gas-phase ligand-exchange reaction HfCl4 + SiH3N(CH3)2 → Hf(N(CH3)2)Cl3 + SiH3Cl
functional: ωB97M-V//ωB97X-D3(BJ)
remark: not checked against measurements; the saddle lies below the separated products
activation enthalpy at 298 K (from separated reactants, singlet path): 20.6 kJ/mol

gas-phase reaction Ga(hfac)3 + H2O → Ga(OH)(hfac)2 + Hhfac, hfac: hexafluoroacetylacetonato
functional: ωB97M-V//PBE0-D3(BJ)
remark: not checked against measurements; the saddle lies below the separated products; the barrier from the reactants' complex may be much higher
activation enthalpy at 298 K (one step, from separated reactants): 70.5 kJ/mol
Gibbs energy of activation at 298 K and 1 bar (one step, from separated reactants): 116 kJ/mol
Gibbs energy of activation at 500 K and 1 bar (one step, from separated reactants): 148 kJ/mol
Gibbs energy of activation at 700 K and 1 bar (one step, from separated reactants): 181 kJ/mol

gas-phase reaction AsH3 + HF → AsH2F + H2
functional: r2SCAN-D4//PBE0-D3(BJ)
remark: not checked against measurements; the barrier from the reactants' complex may be much higher
activation enthalpy at 298 K (one step, from separated reactants): 205.5 kJ/mol

gas-phase reaction Sr(C5Me5)2 + HF → Sr(C5Me5)F + C5Me5H
functional: ωB97M-V//PBE0-D3(BJ)
remark: not checked against measurements; the saddle lies below the separated products; the reactants first form a complex; the barrier from the reactants' complex may be much higher
activation enthalpy at 298 K (one step, from separated reactants): -52.2 kJ/mol
Gibbs energy of activation at 298 K and 1 bar (one step, from separated reactants): -9 kJ/mol
Gibbs energy of activation at 500 K and 1 bar (one step, from separated reactants): 21 kJ/mol
Gibbs energy of activation at 700 K and 1 bar (one step, from separated reactants): 51 kJ/mol